Calculated properties

Formula, Case, Method, Remark, Signed depth of the projectile from the uppermost host atom (positive downward) [Å]
Cl-passivated 2×1 Si(100) surface with each dimer atom capped by a single Cl, "one impact of a neutral 75 eV Ar atom, polar angle 0°, aim offset 0.1 Å from the middle of the largest open gap between the top atoms, incoming line 1.90 Å from Si (1.2 Å below top) and 0.15 Å from Si (2.5 Å below top), 0 K substrate, at the moment the projectile feels the largest force", r²SCAN molecular dynamics, "the slab is thin for this impact; one trajectory, not a mean", 1.44